Computed values

Calculations on the (100) surface of La3CuO2S3 (Pnma) (ending in S over LaO, from the bulk band edges) with DFT (r2SCAN) yield a VBM depth below vacuum of 4.70 eV.